Simulation summary

1. Mg2Ni3Ga2 in R-3m: r²SCAN elastic stiffness C11 179 GPa, elastic stiffness C12 71.8 GPa, elastic stiffness C13 57.8 GPa, elastic stiffness C33 216 GPa, elastic stiffness C44 27.4 GPa, elastic stiffness C14 3.1 GPa
2. BaSrAmSbO6 in P-1: r²SCAN saturation magnetisation μ_0M_s 0.46 T